DFT results

MoPtS₄ (space group C2/m) / r²SCAN+rVV10 / mean density of states in a window of roughly ±0.2 eV centred on E_F 0.499 states/eV per atom
rock-salt GeC (space group Fm-3m) / DFT-r2SCAN / mean density of states in a window of roughly ±0.2 eV centred on E_F 0.387 states/eV per atom / mean Fermi velocity ⟨v_F⟩ 7.165 10⁵ m/s